PBEsol on HSE06 geometries predicts that the S<sub>O</sub>–V<sub>O</sub> center in monoclinic hafnium dioxide (charge +1, spin 1/2, on the O site with 3 Hf at a mean 2.08 Å and the O site with 3 Hf at a mean 2.08 Å, about C1 symmetry, nucleus: Hf with 7 O at 2.04 to 2.24 Å, 3.89 Å from the atom with the most spin) (remark: hardly checked against measurements for such a metal; the orbital term is left out, and may be large; the isotropic part lacks core polarization) has a Hf-177 isotropic HFCC of 14.2 MHz and a dipolar ¹⁷⁷Hf hyperfine coupling constant T (A∥ = a<sub>iso</sub> + 2T) of -0.36 MHz.